Calculated properties

Task: estimate the LAK with a full core hole on r²SCAN geometries result for an O atom (neighbours Ga at 1.84 Å (which has 4 O), Ga at 1.85 Å (4 O), In at 2.15 Å (6 O)) in melt-quenched amorphous InGaZnO₄ (quench rate 3 K/ps) (defect-free, quenched sample 2, 1 eV broadening, energy scale calibrated to ZnO's measured peak) (remark: such values missed their lab check; a learned potential made the glass).
Answer: onset energy of the oxygen K-edge NEXAFS spectrum at the 0.25 Mb level 532.42 eV, center of gravity of the O K-edge absorption from 528 to 548 eV 538.86 eV, oxygen K-edge absorption peak energy (1st of 4 peaks) 533.7 eV, O K-edge absorption peak energy (2nd of 4 peaks) 536.2 eV, O K-edge photoabsorption peak location (no. 3 of 4) 539.1 eV and O K-edge XANES peak energy (peak 4 of 4) 547.2 eV